Calculated properties

We ran SevenNet-0 (machine-learned potential) on Pd2SnGe (Pmn21) and found that its mean atomic volume is 18 Å³/atom.

We ran PBE+D3(BJ) on Sn4S3Se2Te3 (Pm) and found that its a-axis lattice constant is 6.646 Å, its b lattice parameter is 3.854 Å and its c-axis length is 12.43 Å.

We ran PET-OMat-S (machine-learned potential) on fluorite-type CoSi$_2$ (110) (Fm$\bar{3}$m) (film 11.3 angstroms in thickness) and found that its surface energy per unit area is 1.6 J m⁻².

We ran PBE+D3(BJ) on TeSe$_5$ (C2) and found that its Voigt–Reuss–Hill shear modulus is 20.12 GPa, its VRH-averaged elastic modulus E is 49.31 GPa and its isotropic Poisson ratio (VRH) is 0.225.

We ran TPSS on Sc$_9$B$_3$In$_2$Sn (P$\bar{3}$m1) (remark: doubtful: it includes the strain energy of another functional's geometry) and found that its excess enthalpy over a mechanical mixture of Pm$\bar{3}$m Sc$_3$BIn and Pm$\bar{3}$m Sc$_3$BSn is -3.512 meV atom⁻¹.

We ran PBEsol on the (11-20) surface of MoRu (P-6m2) (9.7 Å film) and found that its work function is 4.0 eV.

When a 2D sheet of ordered W$_{0.5}$Mo$_{0.5}$Se$_2$ (Pmmn) (3-layer) is calculated with r2SCAN+rVV10, the ionization energy is 5.1 eV.

When SnGeTeSe (P1) is calculated with PBE, the excess enthalpy over a mechanical mixture of Pm SnGeTe$_2$ and Pm SnGeSe$_2$ is 12.06 meV atom⁻¹ and the maximum zone-centre phonon frequency ω$_{max}$ of the modelled cell is 165.4 cm^-1.

We ran PBEsol on NaBiSSe (11$\bar{2}$0) (R3m) (film 8.2 angstroms in thickness) and found that its electron affinity is 3.2 eV.

We ran PBEsol on tin substituting for arsenic in TaNbAsP (Imm2) (11.1% Sn doping) and found that its density of states N(E) averaged over approximately E$_F$ ± 0.4 eV is 0.264 states/eV per atom.

We ran Stillinger-Weber (force field) on ordered ZnTe$_{0.25}$S$_{0.75}$ (P$\bar{4}$3m) and found that its maximum zone-centre phonon frequency ω$_{max}$ of the modelled cell is 441.4 cm^-1 and its excess enthalpy over a mechanical mixture of F$\bar{4}$3m ZnTe and F$\bar{4}$3m ZnS is 45.20 meV atom⁻¹.

We ran r2SCAN on a 2D sheet of 6R-TaSe$_2$ (4-layer) and found that its density of states N(E) averaged over approximately E$_F$ ± 0.2 eV is 0.613 states/eV per atom.

We ran PBE on PdAuSn$_2$ (10$\bar{1}$0) (P$\bar{3}$m1) (film 3.7 angstroms in thickness) and found that its density of states N(E) averaged over approximately E$_F$ ± 0.2 eV is 0.541 states/eV per atom.

When the (100) surface of CeIr2P2 (P4/nmm) (4.1 Å film) is calculated with PBEsol, the work function is 4.3 eV.

We ran rVV10 on a 2D sheet of AlN and found that its ionization energy is 5.4 eV.

We ran PBEsol on a neutral nickel interstitial in Zr$_2$PtNiSn$_2$ (R3m) (24-atom supercell, elemental reference states) and found that its ΔE$_f$ is 0.6 eV.